IrRhSi₂ [P2₁/m, No. 11] (+1% biaxial strain in the (010) plane) was studied in PBEsol (remark: doubtful: the average over energy may be far from the value at the Fermi level itself, and can even change the other way), where its average DOS within approximately ±0.2 eV of the Fermi level equals 0.324 states/eV per atom.
Within PBEsol, BiInSb₂Te₆ [C2, No. 5] (C2 order with 54% unlike pairs) is found to have a mass per unit volume of 7.121 g cm⁻³, a nearest-neighbor distance averaged over all atoms of 3.080 Å, a unit-cell parameter a of 7.823 Å, a unit-cell edge length b of 22.51 Å, a unit-cell parameter c of 7.500 Å and a conventional-cell β of 109.7 °.